BaPSe3 (P21/c), +0.8% uniaxial strain along [001]
functional: DFT-PBE
largest P–ligand distance in the first coordination shell: 2.273 angstrom
average Poisson strain: -0.274 %

NiAgSn8 (C222, #21)
functional: WC
calculated VBM–CBM gap: 0.00 eV

InCo3BiS2 (R-3m, #166), -3% (0001) biaxial strain
functional: DFT-PBEsol
strain perpendicular to the (0001) plane: 1.864 %

hexagonal diamond Sn (P63/mmc)
functional: DFT-PBEsol
remark: doubtful
D(E) averaged from about 0.2 eV below to about 0.2 eV above EF: 0.049 states/eV per atom